Ni2PtF8 (C2/m), (100) facet, 9.2 Å slab | DFT (r2SCAN) (remark: not the ground state) | magnetization M 0.36 μB per atom
Ni3Cu (P4/mmm), (110) facet, 3.5 Å slab | vdW-DF-cx | magnetization M 0.50 μB per atom
Fe2Pt2Ni3 (C2/m) | v2-sregTM | magnetization M 1.18 μB per atom
Hf3RhCo2 (P4/mmm), (101) surface, 11.9 Å film | DFT (r2SCAN) | magnetization M 0.35 μB per atom